Computed values

| compound | symmetry | method | calculated band gap [eV] |
|---|---|---|---|
| Ca$_3$SnV$_{12}$O$_{32}$ | P1 | HSE06 hybrid DFT | 2.07 |
| InGaAsP | R3m | r2SCAN+rVV10 | 0.79 |
| LiTaSiO$_5$ | P2$_1$/c | r2SCAN meta-GGA | 4.42 |
| Ge$_4$As$_2$Te$_7$ | R-3m | HSE06 hybrid DFT | 0.32 |